- anatase (titania), P incorporated on the O sublattice (PO), at the chemical-potential limit giving the lowest formation energy, Δμ(P) = -0.02 eV, Δμ(O) = -3.69 eV (elemental references): r²SCAN with HSE06 band edges (remark: an unsure finite-size correction; not checked against measurements) E_f(q = +7, E_F = E_VBM) -19.99 eV, E_f(q = +6, E_F = E_VBM) -16.48 eV, E_form (E_F at midgap) -7.28 eV
- β-silicon carbide, In incorporated on the C sublattice (InC), chemical potentials referenced to the elemental phases: HSE06 (remark: not checked against measurements) E_f(q = 0, E_F = E_VBM) 9.79 eV, E_f(q = -1, E_F = E_VBM) 11.81 eV
- CaF2 in Fm-3m, P on F's site, with the pure elements as reservoirs: HSE06 (remark: an unsure finite-size correction; not checked against measurements) E_f(q = +6, E_F = E_VBM) -11.03 eV
- α-gallium(III) oxide, Ti at an interstitial site (Ti_i), chemical potentials referenced to the elemental phases: HSE06 (remark: a lower state may be missing; a hybrid suits this metal reservoir poorly; not checked against measurements) E_f(q = +3, E_F = E_VBM) -9.43 eV, E_f(q = +2, E_F = E_VBM) -5.76 eV
- alpha-GeSe in Pnma, Y on Ge's site, in the growth that favours it most, with chemical potentials relative to the elements of -4.82 eV for Y and 0 eV for Ge: r²SCAN+rVV10 with HSE06 band edges (remark: not converged with the cell's size; not checked against measurements) E_f(q = +1, E_F = E_VBM) 0.40 eV, E_form (E_F at midgap) 1.08 eV
- ferroelectric orthorhombic zirconium dioxide, Cl at an interstitial site (Cl_i), dopant-favourable growth limit, μ_Cl − μ_Cl(elemental) = -1.2 eV: r²SCAN with HSE06 band edges (remark: a lower state may be missing; not checked against measurements) E_f(q = 0, E_F = E_VBM) 5.80 eV
- wurtzite cadmium sulphide in P6_3mc, hexagonal, Mg at an interstitial site (Mg_i), dopant-favourable growth limit, μ_Mg − μ_Mg(elemental) = -1.83 eV: r²SCAN+rVV10 with HSE06 band edges + a hydrogenic model with r²SCAN's band mass (remark: a lower state may be missing; not checked against measurements) E_f(q = +1, E_F = E_VBM) 0.64 eV, E_f(q = 0, E_F = E_VBM) 2.83 eV
- gamma-InSe in R3m, interstitial W, in the growth that favours it most, with chemical potentials relative to the elements of 0 eV for W: r²SCAN+rVV10 with HSE06 band edges (remark: a lower state may be missing; an unsure finite-size correction; not checked against measurements) E_f(q = +3, E_F = E_VBM) 3.02 eV
- orthorhombic HZO in Cmmm, orthorhombic, Si at an interstitial site (Si_i), dopant-favourable growth limit, μ_Si − μ_Si(elemental) = -0.02 eV: r²SCAN with HSE06 band edges (remark: a lower state may be missing; the host itself is unstable; the chemical potentials are unsure; not checked against measurements) E_f(q = -4, E_F = E_VBM) 23.04 eV
- rhombohedral indium gallium zinc oxide in R3m, rhombohedral, Sr incorporated on the In sublattice (SrIn), at the chemical-potential limit giving the lowest formation energy, Δμ(Sr) = -5.3 eV, Δμ(In) = -2.98 eV (elemental references): r²SCAN with HSE06 band edges (remark: not checked against measurements) E_f(q = +1, E_F = E_VBM) 3.46 eV, E_f(q = -1, E_F = E_VBM) 3.39 eV, E_form (E_F at midgap) 1.88 eV
- monoclinic hafnia, Ba incorporated on the Hf sublattice (BaHf), at the chemical-potential limit giving the lowest formation energy, Δμ(Ba) = -5.74 eV, Δμ(Hf) = -9.21 eV (elemental references): r²SCAN with HSE06 band edges + a polaron self-interaction correction (remark: not converged with the cell's size; not checked against measurements) E_f(q = -1, E_F = E_VBM) 7.07 eV
- ferroelectric LN in R3c, rhombohedral, F incorporated on the O sublattice (FO), at the chemical-potential limit giving the lowest formation energy, Δμ(F) = -4.34 eV, Δμ(O) = -3.56 eV (elemental references): r²SCAN with HSE06 band edges (remark: not checked against measurements) E_f(q = +1, E_F = E_VBM) -3.57 eV, E_form (E_F at midgap) -1.05 eV
- zinc-blende InSb in F-43m, interstitial Si, in the growth that favours it most, with chemical potentials relative to the elements of 0 eV for Si: r²SCAN+rVV10 with HSE06 band edges (remark: an unsure finite-size correction; a lower state may be missing; not checked against measurements) E_f(q = +2, E_F = E_VBM) 1.91 eV, E_form (E_F at midgap) 2.27 eV